First-principles data

r2SCAN run on cubic diamond (carbon), Mn substitutional, q = +1, spin state 2S = 2 finished: distance between Mn and its 4 nearest C neighbours = 1.77 angstrom, k_stretch(Mn–C) for the 4 nearest C atoms = 26.9 eV/Å²
rev-vdW-DF2 run on reaction RhCl3* → RhCl2* + Cl* on Si-terminated MnP-type RhSi(011) (axes b < a < c) precovered with 3.8 N(CH3)2 per nm², 1.58 nm² cell (remark: the layer rearranges into a higher form than its reference, and a lower one may exist) finished: dTS(Rh-Cl), breaking bond = 3.29 angstrom, transition-state imaginary-mode wavenumber with immobile slab atoms, sign dropped = 17 cm-1, net Bader charge on the adsorbate in the activated complex = -1.78 e, zero-point energy contribution to the forward activation barrier = -0.01 eV
ωB97M-V//PBE0-D3(BJ) run on gas-phase reaction GeH2(NMe2)2 → GeH(NMe2)2 + H finished: bond dissociation enthalpy, ΔH_298 = 336.0 kJ mol⁻¹, reaction Gibbs energy, ΔrG, at T = 298 K and p = 1 bar = 298 kJ mol⁻¹, reaction Gibbs energy, ΔrG, at T = 500 K and p = 1 bar = 272 kJ mol⁻¹, reaction Gibbs energy, ΔrG, at T = 700 K and p = 1 bar = 245 kJ mol⁻¹
ωB97M-V//r²SCAN+rVV10 run on bulk solid GaF3 in R-3c, etch reaction GaF3(s) + 2 Hhfac(g) → GaF(hfac)2(g) + 2 HF(g) (remark: only r2SCAN+rVV10 has a lab check's verdict) finished: overall ΔE per removed atom = 1.68 eV
RPBE on rescaled PBEsol geometries run on Ru in P63/mmc, (2-1-10) surface, unreconstructed, terrace ending in a close pair of planes, vicinal to (10-10), second lowest-energy edge termination in PBEsol, whose least coordinated atom is Ru with 5 neighbours (remark: not checked against measurements) finished: work function Φ = 3.98 eV [lab value: Ru (hcp, P63/mmc): work function 4.71 eV (298 K)]
transition-state theory on ωB97M-V//r²SCAN+rVV10 run on methylated amorphous SiO2 with 2.8 × 10¹⁴ Si-CH3/cm² and 1.4 × 10¹⁴ OH/cm² (SiOCH model), bis(ethylbenzene)molybdenum adsorbed, 1.45 nm² cell (remark: not checked against measurements; one patch of a glass that a learned potential made; the slab may have a lower form) finished: Arrhenius activation energy of molecular desorption at 250 °C = 0.86 eV, base-10 logarithm of the rate constant for desorption of the intact molecule in s⁻¹ at 150 °C = 8.0, base-10 logarithm of the rate constant for desorption of the intact molecule in s⁻¹ at 250 °C = 10.0, base-10 logarithm of the rate constant for desorption of the intact molecule in s⁻¹ at 350 °C = 11.3, base-10 logarithm of the rate constant for desorption of the intact molecule in s⁻¹ at 450 °C = 12.3
r²SCAN+rVV10//rev-vdW-DF2 run on SiOC(CF3)(CHC(CF3)(O))* → hfac* + Si* on the Ir(211) surface, hfac: hexafluoroacetylacetonate (remark: the same calculation in rev-vdW-DF2 missed its lab check) finished: forward barrier Ea,fwd, referenced to the adsorbed reactant = 1.44 eV
PBEsol on HSE06 geometries run on hexagonal GaN, substitutional Cu impurity at the Ga site (Cu(Ga)), charge +1, spin 3/2, about C3v symmetry, nucleus: Ga with 4 N at 1.93 to 1.98 Å, 3.2 Å from the atom with the most spin, mean of 3 alike (remark: the isotropic part lacks core polarization) finished: A_iso(⁶⁹Ga) = -14.0 MHz, Ga-69 dipolar hyperfine constant A_dip (A∥ = A_iso + 2A_dip) = 1.35 MHz
PBEsol run on Al in Fm-3m, in compression along [111], other stresses relaxed (remark: not checked against measurements; in r2SCAN an instability sets in before the peak) finished: ideal compressive strength σc (first local maximum in true stress) = 14.8 GPa, compressive engineering strain at peak stress = 14 %
r²SCAN + T-matrix and Boltzmann transport run on monoclinic HfO2, substitutional H impurity at the O site (H(O)), threefold O site, charge +1, no free-carrier scattering, 1e20 defects/cm³ (remark: this method missed its lab check on dopants that give free carriers; the defect's scattering is probably a little low; the host's anharmonic force constants fit less well than usual) finished: mode-averaged phonon-defect scattering rate at 1.5 THz with only the interatomic force constants (IFCs) perturbed = 1.2 ns⁻¹, mode-averaged phonon-defect scattering rate at 2 THz with only the interatomic force constants (IFCs) perturbed = 4.5 ns⁻¹, mode-averaged phonon-defect scattering rate at 3 THz with only the interatomic force constants (IFCs) perturbed = 18 ns⁻¹, mode-averaged phonon-defect scattering rate at 4 THz with only the interatomic force constants (IFCs) perturbed = 26 ns⁻¹, mode-averaged phonon-defect scattering rate at 6 THz with only the interatomic force constants (IFCs) perturbed = 55 ns⁻¹, mode-averaged phonon-defect scattering rate at 8 THz with only the interatomic force constants (IFCs) perturbed = 81 ns⁻¹
HSE06 run on monoclinic HfO2(001) film on an amorphous SiO2 substrate, Hf atom (bonded to 1 H at 2.00 Å and 7 O at 2.06 to 2.31 Å; bonded to the added H; 4.1 Å into the monoclinic HfO2 from the interface) at interstitial H (charge -1; 4.5 Å into the monoclinic HfO2 from the interface) in a stack (remark: one small model of the interface) finished: ground-state IAO charge of Hf = 1.44 e
PBEsol on r²SCAN geometries run on NiSi in Pnma, Y diffusion by exchange with a vacancy, on Ni's site, paired with a vacancy of Ni, axes b < a < c (remark: not checked against measurements; the host rearranges differently round the pair and the lone vacancy) finished: solute–vacancy binding energy (positive = attractive) = 1.81 eV
r2SCAN run on antipolar Pbca phase of Hf0.5Zr0.5O2 with La and Ta substituted on 6.25% and 6.25% of the cation sites, respectively, stress-free, one quasi-random Hf14Zr14La2Ta2O64 cell (remark: not checked against measurements) finished: shortest axis of the pseudocubic unit cell = 5.064 angstrom, length of the middle pseudocubic axis = 5.116 angstrom, largest of the three pseudocubic cell lengths = 5.266 angstrom
BEEF-vdW on rescaled rev-vdW-DF2 geometries run on Ti in place of one Al atom 2.1 Å below the Al/Ni-terminated NiAl(110) surface (remark: the same calculation in rev-vdW-DF2 missed its lab check on pure metals) finished: substitution energy of Ti for Al relative to bulk Ti and bulk Al = 0.27 eV, energy of segregation from the corresponding site 4.2 Å deep to this site (negative if favorable) = -0.22 eV
r²SCAN+rVV10 run on Au(111) under 1.5% of biaxial tension finished: d-band center of surface-layer Au relative to the Fermi level = -3.66 eV
transition-state theory on r²SCAN+rVV10 run on hydrogenated amorphous silicon carbon nitride (SiCN:H) with 21 at.% H (model composition Si46N32C26H28), one HF molecule, at one cell's bottleneck, centred 1.75 Å from the nearest atom of the undisturbed glass, closest contact F to H 1.82 Å (remark: not checked against measurements; the glass is a bond-switching model; may hold only below about 10^-1 Pa; for the intact gas, which may also react with the glass; the gas reacts beyond the saddle; one of the path's saddles is unconfirmed, so the barrier may be too low; uncertain by an order of magnitude or more; a real film may be far more permeable) finished: decimal logarithm of the permeability P (mol m⁻¹ s⁻¹ Pa⁻¹) of that simulation cell in the dilute-gas limit at 25 °C = -21.0